First-principles data

Q: What does DFT (r2SCAN) give for polar orthorhombic (Pca21) Hf0.75Zr0.25O2 with Ga on 6.25% of the cation sites and compensating vacancies on 1.56% of the O sites (stress-free, one quasi-random Hf23Zr7Ga2O63 cell) (remark: not checked against measurements)?
A: The calculated band gap (counting any defect levels) is 4.1 eV.

Task: estimate the transition-state theory on r2SCAN+rVV10 result for the reaction O-[C3H9Si]* + Ru(acac)3 → O-Ru(acac)2* + [C3H9Si]acac (Ru(acac)3 = tris(acetylacetonato)ruthenium) at a full inhibitor layer of (dimethylamino)trimethylsilane (bound by SiMe3(NMe2) + H* → SiC3H9* + C2H7N; 2.8 per nm²), less one molecule per cell, on amorphous SiO2 with 4.1 OH per nm² (1.45 nm² cell, gas at 10 Pa) (remark: not checked against measurements; a higher saddle may lie on the way; crowded by its periodic images; one patch of a glass that a learned potential made; the slab has a lower form; with estimated vibrations).
Answer: log10 of the net rate per site in s⁻¹ at 150 °C, ignoring competing reactions -37.0, log10 of the net rate per site in s⁻¹ at 250 °C, ignoring competing reactions -30.9 and log10 of the net rate per site in s⁻¹ at 350 °C, ignoring competing reactions -26.7

Task: estimate the optB86b-vdW result for a parallel bilayer of MoSe2 in AbA AbA stacking (at +2% biaxial strain, sites lettered from the bottom, anions in capitals) (remark: not checked against measurements; sensitive to the choice of valence shells).
Answer: energy difference ΔE with respect to the AbA BcB stacking order 81.42 meV per unit cell and interlayer spacing d (between the facing atomic planes) 3.783 Å

Task: estimate the DFT (r2SCAN) result for nitrogen substituting for oxygen in amorphous indium gallium zinc oxide (In:Ga:Zn = 1:1:2) (fourfold oxygen site, bonds before substitution 1.94 and 2.00 Å to Zn, 2.12 Å to In and 2.14 Å to Ga, εF at the CBM, ½N2 and ½O2 as references) (remark: a learned potential made the glass; not checked against measurements, and a related check on crystals missed; a single hole may be bound too weakly; one site in one model).
Answer: E^f (q = 0) 4.52 eV

Q: What does r2SCAN-D4/SMD//B3LYP-D4 give for the aqueous-phase hydrolysis of the Si-N linkage by H3O⁺ in the Si(CH3)3-NHSiH3 cluster representing SiCN (explicit solvation by 3 further H2O, 1 mol dm⁻³ etchant, by an associative mechanism) (remark: this method missed its lab check)?
A: The ΔG(separated reactants → reactant complex) at 25 °C is 8.0 kJ/mol, the relative Gibbs energy of TS1 (Si-O formation, 25 °C, separated reactants taken as zero) is 40.4 kJ/mol, the free energy of the adduct intermediate relative to the isolated reactants at 25 °C is 34.0 kJ/mol and the free energy of the product complex with respect to the isolated reactants at 25 °C is -31.5 kJ/mol.

Q: What does r2SCAN-D4//ωB97X-D3(BJ) give for the gas-phase dissociation InMe2(AsH3) → InMe2 + AsH3 (remark: not checked against measurements)?
A: The bond dissociation energy at 0 K is 0.20 eV.

Task: estimate the rev-vdW-DF2 result for the reaction of adsorbed RhCl(PF3)2 with adsorbed Al to form adsorbed Rh(PF3)2 and adsorbed AlCl on Al/Rh-terminated RhAl(110).
Answer: r(Rh···Cl) of the scissile bond in the transition structure 2.57 Å, forming Cl-Al bond distance at the TS 3.17 Å, ν_imag of the transition state (magnitude, slab frozen) 68 cm-1, transition-state net Bader charge of the adsorbate -0.35 e and ZPE correction to Ea,fwd -0.02 eV

Task: estimate the hybrid DFT (HSE06) result for an Al vacancy defect neighboring Al-site Sc in wurtzite aluminum nitride (in the lowest-energy configuration along its migration path) (remark: a rival form or path lies close; not checked against measurements).
Answer: algebraically smallest eigenvalue of Pij, the elastic dipole tensor, in the -3 charge state with EF at the valence-band edge (positive if the crystal expands) -14.6 eV, middle eigenvalue of the elastic dipole tensor, charge state -3, EF at the valence band maximum (positive for lattice expansion) 33.6 eV and largest principal elastic dipole component, q = -3, Fermi level referenced to and set at the VBM (positive sign for lattice dilation) 36.0 eV

Task: estimate the r2SCAN + T-matrix and Boltzmann transport result for Al-site Au in α-alumina (R-3c) (defects of charge +2 at 1×10²⁰ cm⁻³, no scattering by free electrons or holes, mean over crystal directions) (remark: this method missed its lab check on dopants that give free carriers; the defect's scattering is probably a little low; may not be converged in the phonon mesh).
Answer: κL (300 K, defect IFC perturbation only) 34.9 W/(m·K)

Q: What does PBEsol on rescaled r2SCAN geometries give for a free-standing 0.68 nm thick (110) film of Ir (Fm-3m) (5 atomic layers, with 9.5 O atoms/nm² adsorbed in an ordered layer on the top face, 300 K, current along [1-10]) (remark: not checked against measurements; for the clean film: functionals differ widely on its moments)?
A: The fraction of the adsorbate-free film's ballistic conductance along the same lattice direction is 0.686.

Q: What does HSE06 on r2SCAN geometries give for an O atom (bonded to 1 In, 1 Ga and 2 Zn at 1.92 to 2.22 Å) in amorphous In-Ga-Zn-O (In:Ga:Zn = 1:3:6) (defect-free, melt-quenched sample 4) (remark: such values missed their lab check; a learned potential made the glass)?
A: The ¹⁷O quadrupole coupling C_Q (eQV_zz/h) is -2.54 MHz.

Task: estimate the r2SCAN ΔSCF on r2SCAN+rVV10 geometries result for an O atom (in C4H10AlO; bonded to C and Al, and to W of the surface) of reacted AlMe2(OiPr) (split into C4H10AlO (on W) and CH3 (on W)) on bare W(110) (coverage 0.88 per nm²) (remark: its lab check passed, but had no case like this; other products may be lower).
Answer: oxygen 1s electron binding energy below the Fermi level after calibration against a single experimental peak 531.59 eV

Task: estimate the RPBE//r2SCAN+rVV10 result for the reaction AsH2C(CH3)3(g) → AsHC(CH3)3* + H* (dissociative adsorption) at the two atoms of one dimer (bare Si and bare Si) on otherwise Cl-covered Si(001)-2×1 (2.36 nm² cell) (remark: r2SCAN+rVV10 missed its lab check on barriers).
Answer: energy barrier relative to the adsorbed reactants 0.58 eV, transition-state energy relative to the separated reactants -0.06 eV and reverse barrier 1.19 eV

Task: estimate the rev-vdW-DF2 result for the band of the bend of NH bonded to two Si (the higher in wavenumber of 2 such; one mode per cell) at the reacting site before the step N-H* + SiMe2(NMe2)2 → N-SiMe2(NMe2)* + HNMe2 on β-phase Si3N4 (0001) surface with areal densities of 6.0 NH2/nm² and 6.0 NH/nm² (supercell cross-section 1.5 nm²) (remark: not checked against measurements).
Answer: IIR per cell (E ⊥ surface) 8.3 km/mol

Task: estimate the DD-r2SCAN result for a carbon divacancy in 4H-silicon carbide (C_k–C_k site pair, M(q = -1) = 1 μ_B, M(q = -2) = 0 μ_B).
Answer: trap level Et − Ev (1-/2-) 3.01 eV and trap depth Ec − Et (1-/2-) 0.49 eV

Q: What does r2SCAN + Boltzmann transport with a constant mean free path give for La2Au (Pnma) (r2SCAN structure, axes b < a < c) (remark: this method missed its lab check; a component's sign depends on the scattering that is assumed; so anisotropic that a polycrystal's value can lie far from the mean)?
A: The normal Hall coefficient at 295 K (low field along a, negative for n-type conduction) is 1.19 ×10⁻¹⁰ m³/C, the ordinary Hall coefficient R0 at 295 K in a weak field parallel to b (negative for electron-like carriers) is 6.06 ×10⁻¹⁰ m³/C, the low-field ordinary Hall coefficient RH at 295 K for B ∥ c is -0.472 ×10⁻¹⁰ m³/C and the 295 K ordinary Hall coeff. (low field, avg. over directions, − for electrons, + for holes) is 2.26 ×10⁻¹⁰ m³/C.

Task: estimate the LAK + Boltzmann transport with a constant mean free path result for D0a Cu3Al (geometry optimized at the r²SCAN level, axis convention a < c < b) (remark: not checked against measurements).
Answer: three-axis average of the transverse orbital MR at a field-mean free path product of 100 T nm 1.8 %, three-axis average of the transverse orbital MR at a field-mean free path product of 1000 T nm 35 %, orbital LMR at B × MFP = 100 T nm (mean of three axes) 0.84 % and orbital LMR at B × MFP = 1000 T nm (mean of three axes) 15 %

Task: estimate the r2SCAN ΔSCF on r2SCAN+rVV10 geometries result for a surface Ru atom (bonded to H, O and 9 Ru; 1.1 Å below the adsorbate-free surface's top heavy atom; one of 3 alike) beside reacted SiHMe3 (split into C3H9Si (on O) and H (on Ru)) on 0.25 ML O(hcp)/Ru(0001)-(2×2) (surface coverage 0.99 nm⁻²) (remark: its lab check passed, but had no case like this; other products may be lower).
Answer: ruthenium 3d5/2 electron binding energy below the Fermi level after calibration against a single experimental peak 280.07 eV, ΔBE(Ru 3d5/2) vs. the substrate peak 0.07 eV, initial-state contribution to the Ru 3d5/2 core-level shift relative to the substrate peak 0.16 eV and screening component of the substrate-referenced ruthenium 3d5/2 binding-energy shift -0.09 eV

Task: estimate the ωB97M-V//ωB97X-D3(BJ) result for the gas-phase dissociation InMe2Cl⁻ → InMeCl + CH3⁻ (remark: not checked against measurements).
Answer: ΔE_diss(0 K) 3.47 eV

Task: estimate the harmonic transition-state theory on RPBE//rev-vdW-DF2 result for the dissociation of adsorbed Al(CH3)Cl2 into adsorbed Al(CH3)Cl and Cl on the Al/Co-terminated CoAl(110) surface (remark: the saddle is mainly another motion than the bond's breaking).
Answer: base-10 logarithm of the forward reaction rate constant in s⁻¹ at 200 °C 12.0, base-10 logarithm of the forward reaction rate constant in s⁻¹ at 300 °C 12.0, base-10 logarithm of the forward reaction rate constant in s⁻¹ at 400 °C 12.1, common logarithm of the rate constant of the back reaction in s⁻¹ per site, at 300 °C and unit coverages 9.2 and log10 of the reaction probability per gas-surface collision at 300 °C 0.0

Task: estimate the ωB97M-V/SMD//B3LYP-D4 with no outer waters result for the uncharged aqueous species [AlCl2(OH)(H2O)3] (octahedrally coordinated, singlet spin state).
Answer: HOMO level -9.716 eV, LUMO energy (may be a diffuse state) 0.442 eV, gas-to-solution transfer energy (continuum solvent model) -163.3 kJ/mol and electric dipole moment (μ) 12.28 D

Q: What does ωB97M-V/SMD//B3LYP-D4 with no outer waters give for [Co(NH3)5(H2O)]²⁺(aq) (quartet state, octahedral geometry)?
A: The Co IAO atomic charge is 1.37 e, the ⟨q_IAO(NH3)⟩ per ligand is 0.11 e, the IAO fragment charge of coordinated H2O is 0.07 e, the most positive H atomic charge (IAO) is 0.425 e and the electron spin population at the cobalt centre is 2.77.

Task: estimate the DFT (PBEsol) result for a cluster of 4 Au atoms on the clean (100) surface of distorted cubic TaN (adsorbed without reacting with the surface) (remark: the same calculation in r2SCAN+rVV10 missed its lab check; the thin slab's layers came apart, and that gain counts as binding; a larger cell may hold a lower, longer shape; a soft, vacancy-free slab, unlike the real crystal).
Answer: energy of the heaped or upright form less the flat-lying form 0.53 eV

Task: estimate the DFT (r2SCAN) result for nitrogen substituting for oxygen in amorphous indium gallium zinc oxide (In:Ga:Zn = 1:2:1) (charge -1, as a nitride ion, with N bonded to Ga at 1.89 Å, Zn at 1.97 Å, Zn at 2.04 Å, In at 2.17 Å) (remark: a learned potential made the glass).
Answer: harmonic wavenumber of the highest localised defect vibration (host immobilised) 720 cm-1 and AIM charge q(N) of that atom -1.59 e